First-principles data

We ran rev-vdW-DF2 on SiOC(CF3)(CHC(CF3)(O)) adsorbed on Rh(100) (remark: this method missed its lab check) and found that its formation energy with gas-phase H₂O, CH₄, SiH₄, HF and H₂ molecules as reference is 5.98 eV.

We ran RPBE//rev-vdW-DF2 on OOH adsorbed on Ir(111) already carrying 7.8 CO adsorbates per square nanometre (1.03 nm² surface supercell) (remark: the same calculation in rev-vdW-DF2 missed its lab check on clean surfaces; the layer rearranges into a higher form than its reference, and a lower one may exist; an adsorbed state may be short-lived) and found that its formation energy (reference species: H₂O(g), H₂(g)) is 4.50 eV and its adsorption energy relative to that on the clean surface (positive = destabilized) is 0.71 eV.